Simulation summary

compound  space group  functional  result
monoclinic NpCrNaO6  No. 15  r2SCAN  n-type DOS effective mass 16 mₑ; Nc at 300 K 1.6e+21 cm⁻³; separation between the lowest conduction band and the next one of the same spin 0.00 eV; energy separation to the opposite-spin conduction band minimum 0.15 eV; mh* 5.0 mₑ; valence band DOS mass 3.7 mₑ
SrCuSbTe3  P21/m  r²SCAN+rVV10  n-type DOS effective mass 0.37 mₑ; Nc at 300 K 5.7e+18 cm⁻³; CB1–CB2 separation 0.21 eV; mh* 0.82 mₑ; valence band DOS mass 3.6 mₑ; effective density of states in the valence band at 300 K 1.7e+20 cm⁻³
tetragonal MoFr2OF5  No. 107  r²SCAN+U  n-type DOS effective mass 7.1 mₑ; Nc at 300 K 4.7e+20 cm⁻³; separation between the lowest conduction band and the next one of the same spin 0.00 eV; energy separation to the opposite-spin conduction band minimum 0.59 eV; mh* 50 mₑ; valence band DOS mass 18 mₑ
monoclinic VCeNaO5  No. 15  r2SCAN  n-type DOS effective mass 38 mₑ; Nc at 300 K 5.8e+21 cm⁻³; CB1–CB2 separation 0.00 eV; mh* 2.1 mₑ; valence band DOS mass 9.8 mₑ; effective density of states in the valence band at 300 K 7.7e+20 cm⁻³
monoclinic C14H12ClCoN11  No. 4  r²SCAN+rVV10  n-type DOS effective mass 18 mₑ; Nc at 300 K 1.9e+21 cm⁻³; separation between the lowest conduction band and the next one of the same spin 0.90 eV; mh* 29 mₑ; valence band DOS mass 10 mₑ; effective density of states in the valence band at 300 K 7.9e+20 cm⁻³
tetragonal AlCuGeTe4  No. 82  r²SCAN+rVV10  n-type DOS effective mass 0.41 mₑ; Nc at 300 K 6.6e+18 cm⁻³; CB1–CB2 separation 1.36 eV; mh* 0.42 mₑ; valence band DOS mass 1.1 mₑ; effective density of states in the valence band at 300 K 2.9e+19 cm⁻³
CuNbO3  P-1  r2SCAN  n-type DOS effective mass 3.1 mₑ; Nc at 300 K 1.4e+20 cm⁻³; CB1–CB2 separation 0.49 eV; mh* 2.1 mₑ; valence band DOS mass 5.0 mₑ; effective density of states in the valence band at 300 K 2.8e+20 cm⁻³
orthorhombic PaNiKS3  No. 63  r2SCAN  n-type DOS effective mass 23 mₑ; Nc at 300 K 2.8e+21 cm⁻³; CB1–CB2 separation 0.00 eV; mh* 3.0 mₑ; valence band DOS mass 7.4 mₑ; effective density of states in the valence band at 300 K 5e+20 cm⁻³
trigonal Nd2H2SeS  No. 164  r2SCAN  n-type DOS effective mass 0.71 mₑ; Nc at 300 K 1.5e+19 cm⁻³; CB1–CB2 separation 0.00 eV; mh* 0.33 mₑ; valence band DOS mass 0.66 mₑ; effective density of states in the valence band at 300 K 1.3e+19 cm⁻³
rhombohedral magnesium aluminate (MgAl2O4)  No. 160  r2SCAN  n-type DOS effective mass 0.44 mₑ; Nc at 300 K 7.4e+18 cm⁻³; CB1–CB2 separation 0.45 eV; mh* 6.8 mₑ; valence band DOS mass 12 mₑ; effective density of states in the valence band at 300 K 1.1e+21 cm⁻³
K2PbZn2S4  C2/m  r²SCAN+rVV10  n-type DOS effective mass 0.85 mₑ; Nc at 300 K 2e+19 cm⁻³; CB1–CB2 separation 0.58 eV; mh* 1.1 mₑ; valence band DOS mass 2.6 mₑ; effective density of states in the valence band at 300 K 1.1e+20 cm⁻³
rhombohedral aluminum telluride (Al2Te3)  No. 146  r²SCAN+rVV10  n-type DOS effective mass 1.3 mₑ; Nc at 300 K 3.5e+19 cm⁻³; CB1–CB2 separation 0.40 eV; mh* 1.5 mₑ; valence band DOS mass 3.4 mₑ; effective density of states in the valence band at 300 K 1.5e+20 cm⁻³